DFT results

r2SCAN ΔSCF on r2SCAN+rVV10 geometries gives a C atom (in C5H15N2Si; bonded to 3 H and N; one of 4 alike) of the adsorbed product of the step N-H* + SiMe2(NMe2)2 → N-SiMe(NMe2)2* + CH4 on β-Si3N4(0001) surface with 6.0 NH2 and 6.0 NH groups per nm² (surface concentration Γ = 0.67 nm⁻²) (remark: not checked against measurements; the product may have lower forms) a C 1s XPS chemical shift vs. C bonded to 3 H and one N in gas-phase BDMADMS of -1.17 eV, an initial-state contribution to ΔE_B(C 1s), referenced to the C site with one N and 3 H neighbors in Si(CH3)2[N(CH3)2]2(g) of -0.19 eV and a screening contribution to ΔBE(C 1s) relative to C bonded to 3 H and N in gaseous (CH3)2Si[N(CH3)2]2 of -0.98 eV.